DFT results

Task: estimate the BLYP+D3 result for rhombohedral In2SeS (R3m).
Answer: softest optical mode frequency at q = 0 (negative if unstable) 46.75 cm-1